Simulation summary

With GW (G₀W₀@PBE), we obtain for ferroelectric LiNbO3 a computed band gap of 5.00 eV. Measurements on it find a band gap of 4.0 eV (approximate value).